Calculated properties

Crystal & Symmetry & Case & Method & Remark & Result \\
\hline
Ba1 Fe1 Si3 & - & slab model of the (100) surface, about 8 Å thick (on the ordered crystal's own axes), with Ni for the outermost Fe & PBEsol & - & computed band gap 0.0 eV \\
Mo4 S3 Te5 & Cm & - & r2SCAN+rVV10 & - & hole effective mass mh* harmonically averaged over directions 1.276 m_e \\
Co1 Cs1 F3 & P63/mmc & - & r2SCAN+rVV10 & - & maximum atom-resolved spin moment 2.667 μB \\
Co3 Pt1 & I4/mmm & (100) surface, 5.4 Å film & HSEsol & doubtful: it includes the strain energy of another functional's geometry & surface energy 1.9 J/m² \\
Er1 Ir2 Si2 & I4/mmm & (100) surface, 4.0 Å film & r2SCAN & doubtful & work function Φ 4.6 eV \\
Ge2 In3 Ru1 Y3 & P-62m & (10-10) surface, 18.8 Å film & LDA & - & D(E) averaged from about 0.2 eV below to about 0.2 eV above EF 0.540 states/eV per atom \\
ScHfCoZn & P4mm & (110) surface, 4.5 Å film & PET-OMat-S (machine-learned potential) & - & surface energy 1.3 J/m² \\
Au4 Pd1 Sr1 & P-6m2 & neutral Au vacancy (6-fold site), 36-atom cell, from the pure elements & PET-OMat-S (machine-learned potential) & - & ΔEf 0.7 eV \\
Co1 Ga1 V2 & P4/mmm & - & HSE06 & - & D(E) averaged from about 0.4 eV below to about 0.4 eV above EF 0.714 states/eV per atom \\
Ca3 Ni8 Y1 & Cm & neutral Ca vacancy (next to 3 Ca, 12 Ni and 1 Y), 36-atom cell & r2SCAN & - & avg. 1NN radial relaxation around the defect (+ outward, − inward) -0.048 angstrom; maximum host-atom displacement 0.571 angstrom \\
Mg2 Pd3 Sc1 & P4/mmm & neutral Pd vacancy (next to 4 Mg, 6 Pd and 4 Sc), 24-atom cell, from the pure elements & PET-OMat-S (machine-learned potential) & - & ΔEf 2.0 eV \\
HfTa4C5 & I4/m & (110) surface, 10.0 Å film & SCAN+rVV10 & - & work function Φ 3.9 eV \\
TaWMo2N4 & C2 & neutral C interstitial, 24-atom cell & rev-vdW-DF2 & - & D(E) averaged from about 0.4 eV below to about 0.4 eV above EF 0.408 states/eV per atom \\
Al1 Mn1 Ni1 Ru1 & F-43m & (110) surface, 6.2 Å film & r2SCAN & - & D(E) averaged from about 0.2 eV below to about 0.2 eV above EF 0.565 states/eV per atom; spin polarisation in the vicinity of the Fermi level 20.72 %; maximum atom-resolved spin moment 3.996 μB \\
TiSi2 & P3212 & Zn substituting for Si, 1 in 18 & HSE06 & - & D(E) averaged from about 0.4 eV below to about 0.4 eV above EF 0.363 states/eV per atom \\
B1 Ga3 In1 N1 P4 & Cm & - & PET-MAD-S 1.6 (machine-learned potential) & - & transverse acoustic velocity vT in polycrystalline form 3.606 km s⁻¹; Debye temperature from elastic wave velocities 460.5 K \\